Calculated properties

* Li₄TaCo₃O₈ in R3̄m, No. 166: PBEsol mean atomic volume 9 Å³/atom
* Pt₂Ni₂GeSi₃ in Pm, No. 6, biaxially strained by -1.6% in the (010) plane: PET-OMat-S (machine-learned potential) E(ε) − E(0) 3.057 meV/atom, half-trace of the in-plane stress tensor (compression negative) -2.184 GPa
* CoAgTe4 in P2/m, +1.5% biaxial strain in the (001) plane: rev-vdW-DF2 a 5.284 Å, length of lattice vector b 3.982 Å, lattice parameter c 7.228 Å, calculated density 7.399 g/cm³, nearest-neighbor distance averaged over all atoms 2.605 Å, d_min(Co–first shell) 2.542 Å
* ScCu2GaO4 in P-3m1: LDA (remark: without LO-TO splitting) highest Γ-point phonon frequency 777 cm^-1
* Ti₄GaAl₃ in Pmmm, No. 47, biaxially strained by +1.5% in the (010) plane: PBE D(E_F) 0.865 states/eV per atom, half-trace of the in-plane stress tensor (compression negative) 3.206 GPa
* HfSiO₄ in Cmmm, No. 65: HSEsol calculated direct gap E_g,dir 3.460 eV
* InGaSb₂ in P3m1, No. 156, at 3 GPa: PBE frequency of the lowest Γ-point optical mode (negative values denote imaginary frequencies) 57.25 cm^-1
* Sr₂Sn₂As₃Cl₃ in Cm, No. 8: rev-vdW-DF2 (remark: doubtful) length of lattice vector b 4.277 Å, lattice parameter c 8.996 Å, nearest-neighbor distance averaged over all atoms 2.829 Å, d_min(Sr–first shell) 2.827 Å, maximum first-shell Sr–neighbour separation r_max 3.299 Å
* LiNi in Pm3̄m, No. 221: SevenNet-0 (machine-learned potential) ΔE_f 0.1 eV atom⁻¹
* spinel Y2CdS4 in Fd-3m: r2SCAN+D3(BJ)-ATM static dielectric constant ε_0 13
* GaPO₄ in Pnma, No. 62: r2SCAN (remark: doubtful: two programs disagree under PBEsol) orientationally averaged effective hole mass (harmonic average) 1.861 m_e
* CsLiTa₂O₆ in Fm3̄m, No. 225: PBE electron band mass 0.40 m_e